We ran LAK on r²SCAN geometries on a Zn atom (with a share of the trapped electrons; neighbours O at 1.96, 2.21 and 2.31 Å; nearest metal Zn at 2.53 Å; 1.57 Å from the defect) at an O vacancy holding one H (charge -1; as H on metal; the missing O was bonded to 2 Ga and 2 Zn; nearest metals Zn at 1.3 Å, Zn at 1.6 Å, Ga at 2.3 Å, In at 2.8 Å and Ga at 3.2 Å) in amorphous InGaZnO4 (cooled at 3 K/ps) (remark: such values missed their lab check; a learned potential made the glass; it may ionize in a larger cell; metals trap two of the electrons, and in HSE06 such forms are almost never as stable as charge +1) and found that its quadrupole coupling C_Q of ⁶⁷Zn is -30.5 MHz and its field-gradient asymmetry η is 0.20.
When a Zn atom (bonded to 4 O; 3.44 Å from the defect) at an O vacancy (charge +2; the missing O was bonded to 1 In and 3 Zn; nearest metals In at 2.1 Å, Zn at 2.3 Å, Zn at 2.5 Å, Zn at 2.8 Å and Ga at 3.4 Å) in amorphous 1:1:2 indium-gallium-zinc oxide is calculated with LAK on r²SCAN geometries (remark: such values missed their lab check; a learned potential made the glass), the quadrupole coupling C_Q of ⁶⁷Zn is 10.5 MHz.
We ran LAK on r²SCAN geometries on a Zn atom (bonded to 4 O; 3.03 Å from the defect) at an O vacancy holding one H (charge +1; as H on metal; the missing O was bonded to 2 In and 2 Zn; nearest metals Zn at 1.8 Å, Zn at 2.3 Å, In at 2.5 Å, In at 2.6 Å and Zn at 2.8 Å) in amorphous In-Zn oxide (In:Zn = 1:3) (remark: such values missed their lab check; a learned potential made the glass) and found that its quadrupole coupling C_Q of ⁶⁷Zn is 21.4 MHz.
When a Zn atom (bonded to 5 O at 1.93 to 2.35 Å) in amorphous In-Ga-Zn oxide (In:Ga:Zn = 5:1:3) (defect-free, quenched sample 1) is calculated with LAK on r²SCAN geometries (remark: such values missed their lab check; a learned potential made the glass), the quadrupole coupling C_Q of ⁶⁷Zn is -27.9 MHz.
We ran r²SCAN with semicore states on a Zn atom (bonded to 4 O at 1.92 to 2.46 Å) in amorphous Ga-Zn-O with Ga:Zn = 1:1 (defect-free, melt-quenched sample 1) (remark: such values missed their lab check; a learned potential made the glass) and found that its quadrupole coupling C_Q of ⁶⁷Zn is 37.3 MHz.
We ran r2SCAN on a Zn atom (bonded to 4 O at 1.90 to 2.04 Å) (the higher in coupling of 2 such) in amorphous 1:1:4 indium-gallium-zinc oxide (defect-free, melt-quenched sample 1) (remark: such values missed their lab check; a learned potential made the glass) and found that its quadrupole coupling C_Q of ⁶⁷Zn is 19.7 MHz and its field-gradient asymmetry η is 0.45.
When a Zn atom (bonded to 4 O; 2.99 Å from the defect) at an O vacancy holding one H (charge -1; as H on metal; the missing O was bonded to 1 In and 3 Zn; nearest metals Zn at 1.8 Å, Zn at 2.2 Å, In at 2.3 Å, Zn at 2.5 Å and Zn at 3.1 Å) in amorphous In-Zn-O with In:Zn = 1:5 is calculated with LAK on r²SCAN geometries (remark: such values missed their lab check; a learned potential made the glass; it may ionize in a larger cell; metals trap two of the electrons, and in HSE06 such forms are almost never as stable as charge +1), the quadrupole coupling C_Q of ⁶⁷Zn is 26.0 MHz.
We ran LAK on r²SCAN geometries on a Zn atom (bonded to 6 O; to 5 O without the defect; 3.92 Å from the defect) at interstitial H (charge +1; as a hydroxyl; nearest metals Ga at 2.2 Å, Ga at 2.5 Å, Ga at 2.7 Å, In at 2.8 Å and Ga at 3.3 Å) in amorphous 2:2:1 indium-gallium-zinc oxide (remark: such values missed their lab check; a learned potential made the glass) and found that its quadrupole coupling C_Q of ⁶⁷Zn is -23.9 MHz.